Crystal  Space group  Case  Functional  Remark  Surface formation energy [J m-2]
Li3CaSbO5(2 1 -1) surface  P-1  -  r2SCAN  -  0.82
Mg4SiAs  Cmmm  (110) surface  r2SCAN  perhaps lowered by a distortion  0.40
ordered Ga0.5Al0.5Bi(1 0 0) surface  P-4m2  -  r2SCAN  -  0.44
ScAsS(1 1 1) surface  P4/nmm  -  r2SCAN  -  0.62
Li3GaGe2(1 1 2) surface  Cmcm  -  r2SCAN+rVV10  -  0.65
MgAl3GeN5(1 0 -2) surface  P21  -  r2SCAN  -  2.06
In8AsO8(2 1 1) surface  Fm-3m  -  PBEsol  -  0.44
Sr2HfTaO6(1 0 0) surface  P21/c  -  r2SCAN+rVV10  -  1.52
Ba2PtTiO6(1 0 0) surface  Fm-3m  -  r2SCAN  may be polar  1.29
Ta2NbB2(2 0 1) surface  P4/mbm  -  r2SCAN  -  3.10
LiAl6Si  R-3m  (11-20) surface  r2SCAN+rVV10  -  0.95
KTlSc3Te6(0 0 1) surface  C2  -  PBEsol  -  0.20
Li6Ag3Sn(0 0 1) surface  P4/mmm  -  r2SCAN  -  0.42
Cr(IO3)(SeO3)  P3  (0001) surface  r2SCAN+U  -  0.71
RbAgHgTe2  Pnma  (111) surface  r2SCAN+rVV10  -  0.37
TiNb3O6(10-11) surface  R-3  -  r2SCAN  -  0.92